Calculated properties

hafnium oxide (HfO$_2$), recoil event initiated on the hafnium sublattice, m-phase (baddeleyite), a < b < c, β = 99°, 7 oxygen neighbours, supercell of 192 atoms at 0 K, launched ~3° off one bond's line, facing away from that neighbour, 16° from pointing at a bonded neighbour, angle to c 68°, closest approach of the path line 0.6 Å to the O atom 2.1 Å ahead, single 61.6 eV recoil event by r2SCAN molecular dynamics -> kinetic energy of the primary knock-on atom at 1041.82 fs 0.17 eV, kinetic energy of the primary knock-on atom at 1563.05 fs 0.23 eV
gallium antimonide (GaSb) (F-43m), recoil event initiated on the gallium sublattice, PKA coordinated by 4 Sb, 144-atom supercell, 0 K, recoil direction [-1 0.15 0.55], 46° from the direction to a bonded neighbor, impact parameter 1.2 Å with the Sb atom 4.9 Å ahead, single trajectory, PKA energy 24.8 eV by r2SCAN molecular dynamics -> kinetic energy of the primary knock-on atom at 5.39 fs 24.10 eV, kinetic energy of the primary knock-on atom at 8.16 fs 23.28 eV, kinetic energy of the primary knock-on atom at 12.41 fs 21.70 eV, kinetic energy of the primary knock-on atom at 18.32 fs 19.90 eV, kinetic energy of the primary knock-on atom at 25.96 fs 19.37 eV, kinetic energy of the primary knock-on atom at 38.46 fs 16.77 eV
tungsten selenide (WSe$_2$), recoil event initiated on the tungsten sublattice, 2H polytype, 6-fold Se-coordinated, 150-atom supercell at 0 K, r2SCAN+rVV10 lattice constants, recoil ~3° off a bond axis, pointing towards that neighbour, 3° from the nearest bond direction, 131° from the c axis, impact parameter 0.1 Å to the Se atom 2.5 Å ahead, single trajectory at a 17.2 eV recoil by r2SCAN molecular dynamics -> kinetic energy of the primary knock-on atom at 10.64 fs 14.53 eV, kinetic energy of the primary knock-on atom at 13.53 fs 12.77 eV, kinetic energy of the primary knock-on atom at 19.99 fs 7.76 eV, kinetic energy of the primary knock-on atom at 30.05 fs 2.43 eV, kinetic energy of the primary knock-on atom at 41.95 fs 1.04 eV, kinetic energy of the primary knock-on atom at 63.19 fs 0.67 eV
gallium phosphide (GaP) (F-43m), recoil event initiated on the phosphorus sublattice, PKA coordinated by 4 Ga, 144-atom supercell, 0 K, recoil direction [1 0.08 0.09], 55° from the direction to a bonded neighbor, impact parameter 1.4 Å with the Ga atom 4.3 Å ahead, single trajectory, PKA energy 15.7 eV by r2SCAN molecular dynamics -> kinetic energy of the primary knock-on atom at 39.7 fs 2.92 eV, kinetic energy of the primary knock-on atom at 57.13 fs 1.24 eV, kinetic energy of the primary knock-on atom at 89.73 fs 0.28 eV, kinetic energy of the primary knock-on atom at 131.38 fs 0.62 eV, kinetic energy of the primary knock-on atom at 196.56 fs 0.80 eV, kinetic energy of the primary knock-on atom at 289.37 fs 0.34 eV
Sb$_2$Te$_3$, recoil event initiated on the antimony sublattice, tetradymite, CN = 6 (Te), 140-atom cell, T = 0 K, r2SCAN+rVV10 cell parameters, knock-on direction ≈3° off [10-10] and 42° off the line to a bonded neighbour, straight path missing the Te atom 2.4 Å ahead by 2.1 Å, E$_{PKA}$ = 9.95 eV, single trajectory by r2SCAN molecular dynamics -> kinetic energy of the primary knock-on atom at 860.38 fs 0.02 eV
aluminum fluoride (AlF$_3$), recoil event initiated on the aluminum sublattice, α-AlF$_3$, 6 F neighbours, 176-atom supercell at 0 K, PKA direction [-0.73 1 -0.27 0.68], 43° from the closest bond direction, impact parameter 0.8 Å with the F atom 3.6 Å ahead, single trajectory at E$_{PKA}$ = 29.7 eV by r2SCAN molecular dynamics -> kinetic energy of the primary knock-on atom at 36.16 fs 3.97 eV, kinetic energy of the primary knock-on atom at 53.35 fs 1.84 eV, kinetic energy of the primary knock-on atom at 80.09 fs 0.58 eV, kinetic energy of the primary knock-on atom at 123.17 fs 0.55 eV, kinetic energy of the primary knock-on atom at 181.71 fs 0.15 eV, kinetic energy of the primary knock-on atom at 272.7 fs 0.21 eV
MoS2, recoiling Mo atom, 2H polytype, bonded to 6 S, 150-atom cell at 0 K, at r2SCAN+rVV10's lattice, kicked along [1 -0.71 -0.29 -0.73], 24° from pointing at a bonded neighbour, on a line that passes 1.0 Å from the S atom 2.2 Å ahead, one trajectory after a recoil of 20.6 eV by r2SCAN molecular dynamics -> kinetic energy of the primary knock-on atom at 6.56 fs 18.20 eV, kinetic energy of the primary knock-on atom at 10.36 fs 14.84 eV, kinetic energy of the primary knock-on atom at 14.65 fs 10.45 eV, kinetic energy of the primary knock-on atom at 21.36 fs 6.16 eV, kinetic energy of the primary knock-on atom at 30.19 fs 4.67 eV, kinetic energy of the primary knock-on atom at 45.55 fs 4.52 eV
GaN (P63mc), recoiling Ga atom, wurtzite structure, bonded to 4 N, 192-atom cell at 0 K, kicked about 3° off the line of one of its bonds, towards that neighbour, 3° from pointing at a bonded neighbour, 108° from the c axis, on a line that passes 0.1 Å from the N atom 1.9 Å ahead, one trajectory after a recoil of 27.1 eV by r2SCAN molecular dynamics -> kinetic energy of the primary knock-on atom at 58.8 fs 0.42 eV, kinetic energy of the primary knock-on atom at 86.1 fs 0.13 eV, kinetic energy of the primary knock-on atom at 129.55 fs 0.12 eV, kinetic energy of the primary knock-on atom at 192.88 fs 0.24 eV, kinetic energy of the primary knock-on atom at 290.49 fs 0.11 eV, kinetic energy of the primary knock-on atom at 434 fs 0.14 eV